{"formula": "Cu3In2O6", "sg": "No. 12", "xc": "HSE06", "computed minimum direct band gap [eV]": 2.92, "ρ_calc [g/cc]": 6.42, "ΔE vs. competing phases [meV per atom]": 82}
{"formula": "V4Mo3O19", "sg": "No. 11", "xc": "HSE06", "computed minimum direct band gap [eV]": 3.35}